Simulation summary

At the r2SCAN+rVV10 level, HfCl4 adsorbed on a full inhibitor layer of aniline (bound by aniline + OH* → C6H6N* + H2O; 3.6 per nm²) on OH-covered wurtzite CoO(0001) (5.7 bridging OH/nm²) as a model for the native oxide on Co (1.40 nm² cell) shows a minimum interatomic distance between Cl of the adsorbed molecule and Co of the substrate surface of 2.27 Å, a minimum interatomic distance between Hf of the adsorbed molecule and O of the substrate surface of 2.10 Å, a height of the precursor's Hf relative to the undisturbed layer's topmost non-H atom of -2.2 Å and an adsorbate net charge from Bader analysis of -0.13 e.